monoclinic HfO2 (P21/c), Tc on Hf's site, charge 0, spin 3/2, about C1 symmetry, nucleus: Hf with 7 O at 2.04 to 2.22 Å, 3.17 Å from the atom with the most spin / DD-PBE0 on HSE06 geometries / Voronoi spin population of the atom 0.003 electrons
zinc-blende InP (F-43m), B on In's site next to interstitial H, charge 0, spin 1/2, about C3v symmetry, nucleus: P with 1 H at 1.94 Å and 3 In at 2.54 Å, with the most spin / PBEsol on HSE06 geometries (remark: this charge is never the stable one) / Voronoi spin population of the atom 0.452 electrons